Q: What does r2SCAN+U give for NiTc2O5 (space group Cc)?
A: The calculated band gap is 1.2 eV.